Computed values

With HSE, we obtain for Na2CuHgBr6 (P1) a largest absolute integrated magnetization in any Cu atomic sphere of 0.56 μ_B. Calculations on rhombohedral Mg2PdSi (No. 160) with r²SCAN yield an unscreened intraband plasma energy of 6.07 eV, a smallest principal value of unscreened ħω_p of 4.29 eV, an energy of the lowest plasmon mode of 14.72 eV, a Q_LSP (−ε′/ε″) at 633 nm of 0.01, a solar absorptance α_s (opaque) of 43 % and a luminous transmittance of a 10 nm thick film of 38 %.